Q: What does r²SCAN with half a core hole give for the mean spectrum of 32 random O atoms in a-InGaZnO (In:Ga:Zn = 2:1:1) (no defects, spectrum broadened by 1 eV and calibrated in energy to the experimental ZnO peak) (remark: not checked against measurements; a learned potential made the glass)?
A: The cross section at the 1st of 2 maxima in the O K-edge NEXAFS spectrum is 0.86 Mb and the O K-edge XAS peak cross-section (peak 2 of 2) is 0.88 Mb.

Task: estimate the transition-state theory on r²SCAN+rVV10 result for the reaction Si-H + HF → Si-F + H2 of one molecule with one Si-H bond in hydrogenated amorphous Si network (H₁₂Si₁₀₈) in which 10% of the atoms are H (at one 1.49 Å bond picked for a low transition state, with the attacked Si bonded to H at 1.49, H at 1.49, Si at 2.30 and Si at 2.30 Å, and the leaving H to Si at 1.49 Å, the 2nd of 2 such) (remark: not checked against measurements; a learned potential made the glass; other bonds change too; the highest of 2 saddles; no tunnelling or back reaction).
Answer: lg A at 25 °C (prefactor A in s⁻¹, incl. ZPVE contribution) 12.7, lg k at 400 °C (rate constant k in s⁻¹, reactant molecule already beside the bond) 0.9, lg A at 400 °C (prefactor A in s⁻¹, incl. ZPVE contribution) 11.8, lg k at 900 °C (rate constant k in s⁻¹, reactant molecule already beside the bond) 5.3 and lg A at 900 °C (prefactor A in s⁻¹, incl. ZPVE contribution) 11.5